Calculated properties

According to HSE06@PBE, the (110) surface of RbNaClI [P4mm] (6.5 Å film) has a calculated electronic band gap of 4.98 eV.